Experiment gives unstrained BeO (P63mc) a band gap of 10.59 eV (ground-state structure, not zinc-blende; at Γ). When BeO [P42/mnm] (+4.5% uniaxial strain along [100]) is calculated with HISS, the calculated VBM–CBM gap is 10.09 eV.